Formula  System  Method  Remark  Result
Y atom inserted into amorphous TiB2  initially placed in the largest voids and relaxed, averaged over sites  PBEsol on r2SCAN geometries  the same calculation in r2SCAN missed its lab check; a learned potential made the glass; the glass settled further at some sites; single hops understate the barrier to diffusion  lowest single-hop migration barrier 4.28 eV; solution energy at the saddle point of the lowest-barrier hop, relative to bulk Y 2.55 eV
aqueous oxidation of a corner SiF-Si linkage in an H-terminated 10-atom Si cluster that represents the (111) surface, by the ClO⁻ ion  3 extra explicit H2O, [etchant] = 1 M, multistep oxidation pathway  PBE0-D3(BJ)/SMD//B3LYP-D4  this method missed its lab check  Gibbs free energy of association of the separated reactants into the reactant complex at 25 °C 43.5 kJ mol⁻¹; relative Gibbs energy of the intermediate adduct (25 °C, separated reactants taken as zero) 27.7 kJ mol⁻¹; Gibbs energy of the second transition state relative to the separated reactants (Si-O forms, Si-Si breaks and O-Cl breaks, 25 °C) 28.8 kJ/mol; Gibbs free energy change from the separated reactants to the product complex at 25 °C -422.0 kJ mol⁻¹
low quartz (SiO2)  hafnium-tin pair (HfSi–SnSi), charge -1, spin 1/2, about C1 symmetry, nucleus: Hf with 4 O at 1.87 to 1.94 Å, part of the defect, 3.49 Å from the atom with the most spin  r2SCAN on HSE06 geometries  a lower, rearranged state exists  net spin within the atom's Voronoi cell 0.002 electrons
free-standing HfO2 slab (parent phase: monoclinic P21/c, orientation: (-111), cation layers: 6)  2 Y_Hf and 1 V_O in a bare 2×1 cell of 87 Å², dopants in the first subsurface cation layer  PBEsol on r2SCAN+rVV10 geometries  the same calculation in r2SCAN+rVV10 missed its lab check; includes a move of the O vacancy to the surface  yttrium segregation energy with respect to the slab center (negative values favor segregation) -0.251 eV per Y